Formula, Space group, System, Theory, Result, measured
ordered Ga0.5In0.5As0.5Sb0.5, "P3m1, trigonal", -, r2SCAN, density 5.508 g/cm³; mean distance to the nearest neighbour 2.603 Å; lattice constant a 4.328 Å; lattice constant c 21.26 Å; mean distance from the In site to its 4 nearest neighbours 2.703 Å, -
Lu6CoO12, R-3, -, r2SCAN, density 9.294 g/cm³; mean distance to the nearest neighbour 2.042 Å; lattice constant a 9.442 Å; lattice constant c 9.030 Å; mean distance from the Lu site to its 7 nearest neighbours 2.262 Å, -
GeSn2S3Se3, R3, -, r2SCAN+D3(BJ), density 5.053 g/cm³; mean distance to the nearest neighbour 2.519 Å; lattice constant a 6.349 Å; lattice constant c 18.16 Å; mean distance from the Ge site to its 3 nearest neighbours 2.466 Å, -
AlRh2Ti, "Fm-3m, cubic", -, r2SCAN, density 8.308 g/cm³; mean distance to the nearest neighbour 2.631 Å; lattice constant a 6.077 Å; mean distance from the Rh site to its 8 nearest neighbours 2.631 Å, -
ordered Cd0.5Hg0.5SnS, "Pm, monoclinic", -, PBEsol, density 6.801 g/cm³; mean distance to the nearest neighbour 2.680 Å; mean distance from Hg to its 6 nearest neighbours 3.018 Å; mean distance from Cd to its 6 nearest neighbours 3.004 Å, -
Ca2PdO4, Cmmm, -, HSE06, density 4.189 g/cm³; mean distance to the nearest neighbour 2.117 Å; lattice constant a 6.803 Å; lattice constant b 9.182 Å; lattice constant c 3.181 Å; mean distance from Ca to its 6 nearest neighbours 2.341 Å, -
Ti5Te, "C2/m, monoclinic", -, r2SCAN, density 5.729 g/cm³; mean distance to the nearest neighbour 2.814 Å; lattice constant a 9.823 Å; lattice constant b 3.699 Å; lattice constant c 6.157 Å; β of the conventional cell 108.0 °, -
AuIn2AsTe2, I-4m2, -, r2SCAN, density 6.601 g/cm³; mean distance to the nearest neighbour 2.700 Å; lattice constant a 4.465 Å; lattice constant c 19.10 Å; mean distance from the Au site to its 4 nearest neighbours 2.727 Å, -
ZnSe, -, uniaxial [001] strain of +3%, r2SCAN, density 5.231 g/cm³; mean distance to the nearest neighbour 2.461 Å; shortest distance from Zn to its first shell of neighbours 2.461 Å; longest distance from Zn to its first shell of neighbours 2.461 Å; mean transverse strain -1.070 %, "unstrained ZnSe (zincblende, F-43m): density = 5.27 g/cm³"
RbGeH3, "R3m, rhombohedral", -, PBEsol, density 3.161 g/cm³; mean distance to the nearest neighbour 1.915 Å; lattice constant a 6.315 Å; lattice constant c 7.353 Å; mean distance from the Rb site to its 12 nearest neighbours 3.171 Å, -
MgSc2Al, Fm-3m, -, r2SCAN, density 2.819 g/cm³; mean distance to the nearest neighbour 3.000 Å; lattice constant a 6.929 Å; mean distance from the Sc site to its 8 nearest neighbours 3.000 Å, -
ordered In0.5Sc0.5N, "I-42d, tetragonal", -, r2SCAN, density 5.171 g/cm³; mean distance to the nearest neighbour 2.122 Å; lattice constant a 4.928 Å; lattice constant c 9.934 Å; mean distance from the Sc site to its 4 nearest neighbours 2.105 Å, -
ordered Na0.5Li0.5ZnI3, "Cm, monoclinic", -, r2SCAN, density 4.317 g/cm³; mean distance to the nearest neighbour 2.686 Å; lattice constant a 19.45 Å; lattice constant b 4.336 Å; lattice constant c 8.580 Å; β of the conventional cell 101.4 °, -
PbZn2HgS4, I-42m, -, r2SCAN, density 5.663 g/cm³; mean distance to the nearest neighbour 2.447 Å; lattice constant a 5.693 Å; lattice constant c 12.06 Å; mean distance from Hg to its 4 nearest neighbours 2.574 Å; mean distance from Zn to its 4 nearest neighbours 2.366 Å, -
VWO5, P4/n, -, r2SCAN+D3(BJ), density 5.706 g/cm³; mean distance to the nearest neighbour 1.723 Å; lattice constant a 6.565 Å; mean distance from W to its 4 nearest neighbours 1.773 Å, -
Ga3BP3Sb, "Amm2, orthorhombic", -, r2SCAN, density 4.571 g/cm³; mean distance to the nearest neighbour 2.208 Å; lattice constant a 3.819 Å; lattice constant b 7.607 Å; lattice constant c 10.87 Å; mean distance from the Ga site to its 4 nearest neighbours 2.399 Å, -